First-principles data

compound & symmetry & case & method & remark & result \\
\hline
hexagonal TaRu₃ & P6₃/mmc & - & DFT-r2SCAN & - & DOS within ~0.2 eV of EF 1.163 states/eV per atom \\
monoclinic RhAl₃ & C2/c & - & DFT-HSE06 & - & formation energy per atom -0.64 eV/atom \\
Zn2Si2PAs3 & C2 & +1% biaxial strain in the (001) plane & DFT-HSE06 & - & calculated electronic band gap 1.80 eV \\
tetragonal Zn₄SSe₂Te & P4̄m2 & - & DFT-PBEsol & doubtful & orientationally averaged electronic relative permittivity εr,∞ 7.634; n∞ (orientational average) 2.763 \\
Ca3STe2 & I4/mmm & - & DD-r²SCANH & - & calculated Eg (direct) 3.092 eV \\
tetragonal MgTiGa₂ & P4/mmm & - & DFT-r2SCAN & - & atomic volume 16.2 A^3/atom \\
triclinic PCl₂Br & P1 & - & r²SCAN+D3(BJ) & - & atomic volume 31.2 A^3/atom \\
tetragonal Ga₈NP₇ & P4̄m2 & - & evGW0@r²SCAN & - & calculated Eg (direct) 1.381 eV \\
monoclinic ordered HfS₀.₅Se₁.₅ & C2/m & - & r²SCAN+D3(BJ) & - & incompressibility 34 GPa \\
LaAu2InO4 & P-3m1 & - & SevenNet-0 (machine-learned potential) & - & Voigt–Reuss–Hill shear modulus 14.84 GPa; E_Hill 42.17 GPa; C11 112.7 GPa; C12 66.67 GPa; C13 70.30 GPa; C33 182.1 GPa \\
tetragonal Pb₆HgTe₇ & I4/mmm & - & MACE-MPA-0 (machine-learned potential) & - & formation energy per atom -0.36 eV/atom \\
rhombohedral TiZrC & R3̄m & - & DFT-r2SCAN & - & formation energy per atom -0.72 eV/atom \\